[r2SCAN+rVV10] orthorhombic YInZnS3 (Cmcm, #63), Y_Zn (q = 0), 36-atom cell, from the pure elements (remark: doubtful: the cell's symmetry or starting geometry may have kept it from a lower structure): formation energy = -1.4 eV